First-principles data

Na2TlInBr4 (P2/m), ε_[100] = -1.5%, uniaxial by hybrid DFT (HSE06) → lattice constant a 7.575 Å, lattice constant b 4.460 Å, lattice constant c 8.028 Å, density 4.426 g/cm³, mean distance to the nearest neighbour 3.100 Å, shortest distance from Br to its first shell of neighbours 3.016 Å
Sn3PtS4Se4 (P3m1) by r2SCAN+D3(BJ) → formation energy -0.51 eV/atom
CdSnBiSb (I212121) by DFT-PBEsol → volume 35.8 Å³/atom
HfSnO4 (Cmmm), P = 2.5 GPa by PET-MAD-S 1.6+D3(BJ) (machine-learned potential) (remark: without LO-TO splitting) → highest zone-center phonon 800 cm-1
half-Heusler TiPtGe, uniaxially strained by +1.5% along [110], zero transverse strain by WC → energy relative to the unstrained cell 2.707 meV/atom, uniaxial stress, positive in tension 3.837 GPa
CaMnF6 (R-3m) by N12 → magnetic moment 0.38 μB/atom
VNbP2 (Pmc21), at the lattice parameters of VWP2 by r2SCAN+SOC → density of states within about 0.2 eV of the Fermi level 0.395 states/eV per atom
ScAl2N3 (I-4m2), +2% uniaxial strain along [001] by hybrid DFT (HSE06) → calculated band gap 3.58 eV
Rh3PtGa2 (P2/m), +3% equibiaxial strain in (001), other strain components zero by TM → density of states within about 0.2 eV of the Fermi level 0.764 states/eV per atom
Y2Sc2CSb2 (I4/mmm) by SCAN → density of states within about 0.2 eV of the Fermi level 0.893 states/eV per atom
Sr2Au4ZnAgAl4 (C2/m) by DFT-PBEsol → longitudinal speed of sound in a polycrystal 3.819 km/s, transverse speed of sound in a polycrystal 2.058 km/s, elastic Debye temperature 249.9 K
Cu2CdSiS4 (Pc) by PET-OMat-S (machine-learned potential) → shear modulus (Hill average) 28.20 GPa, Young's modulus (Hill average) 74.68 GPa, Poisson's ratio (Hill average) 0.324, longitudinal speed of sound in a polycrystal 5.083 km/s, transverse speed of sound in a polycrystal 2.593 km/s, elastic Debye temperature 320.9 K
Nb4WMo3 (P4/mmm) by DFT-PBEsol (remark: without LO-TO splitting) → highest zone-center phonon 264 cm-1
MnCo2Sn (Fm-3m) by r2SCAN+rVV10 → density of states within about 0.2 eV of the Fermi level 0.410 states/eV per atom, mean Fermi velocity 5.030 10⁵ m/s, spin polarisation near the Fermi level 24.59 %, largest spin moment on one atom 3.439 μB [experiment: ordered moment = 3.6 μB (L2_1, for Mn)]
Al4P3N (P-43m) by hybrid DFT (HSE06) (remark: doubtful: it includes the strain energy of another functional's geometry) → energy of mixing from AlP and AlN in the F-43m structure 192.9 meV/atom
Ti4Cu (I4/m) by SOGGA → formation energy 0.00 eV/atom